Simulation summary

We ran DFT (r2SCAN) on monoclinic ordered In0.75Ga0.25N (space group Cm) and found that its volume is 14.5 Å³/atom.
When hexagonal SrPdP (space group P6_3/mmc) is calculated with PBEsol+SOC, the volume is 21.5 Å³/atom.
When hexagonal Nb2ZnC (space group P6_3/mmc) (-1% isotropic strain within the (10-10) plane) is calculated with WC, the volume is 14.1 Å³/atom.
When trigonal SrPtTeO6 (space group P312) (-4.5% isotropic strain within the (0001) plane) is calculated with vdW-DF3-opt1, the volume is 13.7 Å³/atom.